{"compound": "ZnInGaO4", "space_group": "R3m", "system": "Pt on Zn's site", "method": "DD-RSH-CAM", "remark": "spin-orbit coupling matters here, and is left out; less sure for a partly filled d or f shell; the host's gap may be too wide", "trap level E_t − E_v (2+/3+) [eV]": 1.08}
{"compound": "ZrC", "space_group": "Fm-3m", "system": "interstitial B, under 1 bar each of B2H6 and H2, if no compound forms", "method": "r²SCAN", "remark": "not checked against measurements", "log₁₀ solubility of B (B/host atomic ratio) at 100 °C": -27.9, "log₁₀ solubility of B (B/host atomic ratio) at 400 °C": -13.0, "log₁₀ solubility of B (B/host atomic ratio) at 800 °C": -5.9}
{"compound": "oxygen vacancy with added hydrogen near the interface between HfO2 and (001) germanium", "system": "0.4 Å deep in a-HfO2 from interface 1 (top (001) surface of Ge)", "method": "r²SCAN", "remark": "one site in one model; one charge is only metastable; the passivant doesn't stay bonded at the defect; includes a wider rearrangement of the stack; the same calculation in HSE06 missed its lab check", "(+2/+1) charge transition level above the Ge VBM [eV]": -0.11, "(+1/0) charge transition level above the Ge VBM [eV]": 1.12, "(+1/-1) charge transition level above the Ge VBM [eV]": 0.49, "(0/-1) charge transition level above the Ge VBM [eV]": -0.14}
{"compound": "the reaction TaH2(NH3)Cp2* → TaH(NH3)Cp2* + H* on N-terminated ε-TaN(10-11)", "method": "RPBE//rev-vdW-DF2", "remark": "an adsorbate's ring lies on the surface, and has nearly left its metal", "reaction barrier measured from the adsorbed reactant [eV]": 0.36}
{"compound": "Si0.5Ge0.5(100)-(2×1), with one H on each dimer atom", "system": "etch step F2(g) → 2 F (together on its neighbour Si), with the surface's Ge-Si and Si-H parted, and Ge-H formed (the first reaction of F2 near the Ge-Si dimer bond of (*Si)2(*SiH)GeH), at a site where one Ge atom starts bonded to H at 1.54, Si at 2.40, Si at 2.41, Si at 2.44 Å, 1.22 nm² cell", "method": "HSE06-D3(BJ)//r²SCAN+rVV10", "remark": "not checked against measurements; one random arrangement of the alloy; other bonds change too", "ΔE_rxn (separated reactants → product) [eV]": -7.31}
{"compound": "corundum (Al2O3)", "system": "Ru replacing Al, charge -2, spin 1/2, about C1 symmetry, nucleus: Ru with 6 O at 2.10 to 2.30 Å, part of the defect and with the most spin", "method": "r²SCAN on HSE06 geometries", "remark": "transition-metal guests' couplings missed their lab check; this charge is never the stable one; the orbital term is left out, and may be large", "one third of the trace of the ¹⁰¹Ru hyperfine tensor [MHz]": 72.1, "dipolar hyperfine coupling T of ruthenium-101 (A∥ = a_iso + 2T) [MHz]": -33.8}
{"compound": "clean (110)-oriented AlAs surface", "system": "reaction SbH3(g) → SbH2* + H* (dissociative adsorption; SbH2 goes to the Al atom and H to the As atom) at two bonded surface atoms (bare Al and bare As), simulation cell of area 1.36 nm²", "method": "transition-state theory on r²SCAN+rVV10", "remark": "this method missed its lab check on barriers", "log10 reaction rate (s⁻¹ per free site, from the gas, 1 Torr, 400 °C)": 1.4, "log10 reaction rate (s⁻¹ per free site, from the gas, 1 Torr, 550 °C)": 1.7, "log10 reaction rate (s⁻¹ per free site, from the gas, 1 Torr, 700 °C)": 1.9, "log10 of the first-order rate constant in s⁻¹ for barrier crossing from the adsorbed state at 400 °C": 6.5, "log10 of the first-order rate constant in s⁻¹ for barrier crossing from the adsorbed state at 550 °C": 7.6, "log10 of the first-order rate constant in s⁻¹ for barrier crossing from the adsorbed state at 700 °C": 8.4}
{"compound": "glassy ZnSnO3", "system": "reaction Zn-O + H2O → Zn-OH + H-O of one molecule with one Zn-O bond, at a representative 2.06 Å Zn–O bond, with the attacked Zn coordinated by 5 O, and the leaving O by 2 Sn and 2 Zn at 104°, 109° and 110° to that bond", "method": "r²SCAN+rVV10", "remark": "a learned potential made the glass; other bonds change too; the energy may include a settling of the glass", "zero-point contribution to the precursor-state energy (referenced to the gas-phase molecule and pristine glass) [eV]": 0.08, "zero-point energy correction to the reaction energy (relative to the free gas and the empty glass) [eV]": 0.13}
{"compound": "PbS", "space_group": "#225", "system": "(111) cleavage, split across an interplanar gap of 1.73 Å, exposing lead on one face and sulfur on the opposite face", "method": "r²SCAN", "energy per unit area to pull the two half-crystals rigidly apart by 1.05 Å [J/m^2]": 1.209, "energy per unit area to pull the two half-crystals rigidly apart by 1.4 Å [J/m^2]": 1.727, "energy per unit area to pull the two half-crystals rigidly apart by 1.9 Å [J/m^2]": 2.232, "energy per unit area to pull the two half-crystals rigidly apart by 2.6 Å [J/m^2]": 2.584, "energy per unit area to pull the two half-crystals rigidly apart by 3.6 Å [J/m^2]": 2.782}
{"compound": "amorphous HfO2 on amorphous InGaZnO4", "system": "Hf atom (bonded to 6 O at 2.01 to 2.16 Å; 4.0 Å from the defect's centre; 4.3 Å into the amorphous HfO2 from the interface) at interstitial O (charge -2; 5.8 Å into the amorphous HfO2 from the interface) in a stack", "method": "r²SCAN ΔSCF on HSE06 geometries", "remark": "atoms' shifts narrowly missed their lab check; one small model of the interface; includes a wider rearrangement of the stack; atoms move off their sites; the frozen core made Hf's shifts 21% too large in test molecules", "defect-induced shift in the Hf 4f binding energy of the same atom [eV]": -0.63}
{"compound": "C migration along the hcp Ru (11-22)[1-100] symmetric tilt GB", "method": "r²SCAN", "remark": "this method missed its lab check", "barrier to interstitial diffusion of C along [1-100] [eV]": 1.84, "barrier to interstitial diffusion of C along [11-2-3] [eV]": 1.56}
{"compound": "HfO2/SiO2 dielectric stack on the (001) surface of Si0.75Ge0.25 constrained in plane to the Si lattice constant", "system": "Si atom (bonded to 1 F at 1.63 Å, 1 O at 1.65 Å, 1 Si at 2.35 Å and 1 Ge at 2.43 Å; bonded to the added F; 0.3 Å into the Si0.75Ge0.25 from the Si0.75Ge0.25/SiO2 interface at the channel's upper face) at an O vacancy with added 2 F (charge 0; 0.2 Å into the Si0.75Ge0.25 from the Si0.75Ge0.25/SiO2 interface at the channel's upper face) in a stack", "method": "HSE", "remark": "one small model of the interface; the alloy is an ordered stand-in", "ground-state Si partial charge from intrinsic atomic orbitals [e]": 1.13}
{"compound": "corundum-type Ga2O3", "system": "Cl replacing O, defects of charge +1 at 1×10²⁰ cm⁻³, no scattering by free electrons or holes, mean over crystal directions", "method": "HSE06 (partly with r²SCAN force constants) + T-matrix and Boltzmann transport", "remark": "the same calculation in r2SCAN missed its lab check on dopants that give free carriers; the defect's scattering is probably a little low", "phonon thermal conductivity at 300 K with mean free paths limited to 20 nm by boundary scattering [W m-1 K-1]": 5.25, "phonon thermal conductivity at 300 K with mean free paths limited to 100 nm by boundary scattering [W m-1 K-1]": 7.82, "phonon thermal conductivity at 300 K with mean free paths limited to 1000 nm by boundary scattering [W m-1 K-1]": 11.3}
{"compound": "GeH4 adsorbed on bare β-Si3N4(0001)", "system": "coverage 0.67 per nm², intact", "method": "ωB97M-V//r²SCAN+rVV10", "remark": "not checked against measurements; the surface is metastable, as it has a lower form; at best metastable, as a reacted form is lower in r2SCAN+rVV10", "E_ads (negative for stable adsorption) [eV]": -0.97}
{"compound": "Ir(100) surface step EtC₅H₄(a) + O(a) → cyclo[C(CH2CH2)CHCHCHCH](a) + OH(a)", "method": "r²SCAN+rVV10//rev-vdW-DF2", "remark": "the same calculation in rev-vdW-DF2 missed its lab check", "reaction barrier referenced to the separately adsorbed reactants [eV]": 0.86}
{"compound": "dangling bond of N3≡Ga• type near the SiO2 interface with both polar faces of GaN", "system": "0.7 Å into the GaN from interface 1, the Ga face, (0001), of GaN against SiO2, total charge 0, reaction: Ga• + HCl → Ga-Cl + H", "method": "r²SCAN", "remark": "one path at one site in one model; the released atom ends up bonded, not free; an end point may not be fully relaxed; not checked against measurements", "E_FS relative to neutral DB + HCl(g) [eV]": 0.98}